DFT results

formula, symmetry, theory, absorption of a small sphere in water (400 to 700 nm) [μm²/μm³], absorption of a small sphere in water (700 to 1350 nm) [μm²/μm³]
orthorhombic KLa4Te5, "Immm, no. 71", r2SCAN+rVV10, 8.9, 20
Ba2Sc2Sb2As, I4/mmm, r2SCAN+rVV10, 13, 4.9
orthorhombic Ca2Pt4Ge3, "Cmce, no. 64", DFT-r2SCAN, 22, 5.6
laitakarite (Bi4Se2S), -, r2SCAN+rVV10, 7.4, 3.8
Heusler LiRhGa2, -, DFT-r2SCAN, 24, 4.0
tetragonal Y2Cu4ZnSi3, "P-4m2, no. 115", DFT-r2SCAN, 19, 7.2
Ba2Pt4AuIn3, P-4m2, DFT-r2SCAN, 24, 6.2
tetragonal W3NiRh4, "I4/mmm, no. 139", DFT-r2SCAN, 7.5, 2.9
AgZr2S4, Fd-3m, DFT-r2SCAN, 8.3, 7.0
tetragonal LaB2C2, "P4/mbm, no. 127", DFT-r2SCAN, 16, 20
tetragonal ZrCuAl2, "P4/mmm, no. 123", DFT-r2SCAN, 14, 7.4
Ca4CuIn, C2/c, DFT-r2SCAN, 44, 5.8
orthorhombic CuAu6Zn5, "Cmmm, no. 65", DFT-r2SCAN, 20, 0.86
monoclinic PdZn2, "C2/c, no. 15", DFT-r2SCAN, 21, 4.9
SrRh6SiAs3, P-6m2, DFT-r2SCAN, 13, 4.7
orthorhombic SrAu2Ga, "Pnma, no. 62", DFT-r2SCAN, 19, 4.9
Sc4Zn2Al5, P2/m, DFT-r2SCAN, 17, 6.6
monoclinic YAu11Ga, "C2/m, no. 12", DFT-r2SCAN, 23, 3.5
hexagonal BaFe2H6, "P6/mmm, no. 191", DFT-r2SCAN, 18, 8.7
tetragonal Pd6AgZn, "P4/mmm, no. 123", DFT-r2SCAN, 19, 4.3
orthorhombic LaNiIn, "Pnma, no. 62", DFT-r2SCAN, 14, 4.6
rhombohedral Sr3Pd7Au2, "R-3m, no. 166", DFT-r2SCAN, 19, 4.2
LiRhAl2, Fm-3m, DFT-r2SCAN, 33, 2.3
MoP4, C2/c, DFT-r2SCAN, 6.7, 1.4
rhombohedral Mo3Cr3Si2, "R32, no. 155", DFT-r2SCAN, 8.7, 3.4
tetragonal LaAu2Sn2, "P4/nmm, no. 129", DFT-r2SCAN, 15, 5.6
orthorhombic LaCuAl, "Pnma, no. 62", DFT-r2SCAN, 15, 4.9
tetragonal Hf2AgIn3, "P4/mmm, no. 123", DFT-r2SCAN, 11, 5.1
YRh2Sn, P4/mmm, DFT-r2SCAN, 17, 5.2
monoclinic Y6Te5S, "C2/m, no. 12", r2SCAN+rVV10, 21, 7.6
tetragonal BaZnAlSi2, "I-4m2, no. 119", DFT-r2SCAN, 11, 5.6
monoclinic MgZnGa, "C2/m, no. 12", DFT-r2SCAN, 7.1, 3.4